Calculated properties

Within r2SCAN+rVV10 on rev-vdW-DF2 geometries, an ordered monolayer of the phosphonic acid C10H6F17O3P (R-PO(OH)2 → RPO3H* + ½ H2, R = 1H,1H,2H,2H-perfluorodecyl) on clean θ-TaN(0001) slab terminated in Ta (areal density 3.36 nm⁻², 1-molecule supercell) (remark: not checked against measurements) is found to have a work function of the uncoated surface of 5.24 eV.

An ordered monolayer of the thiol C6H5F9S (R-SH → RS* + ½ H2, R = 1H,1H,2H,2H-perfluorohexyl) on unmodified NiAl (110) surface (areal density 3.46 nm⁻², 2-molecule supercell) was studied in optB88-vdW on rev-vdW-DF2 geometries (remark: not checked against measurements; noisy by about 0.05 eV), where its work function of the uncoated surface equals 4.89 eV.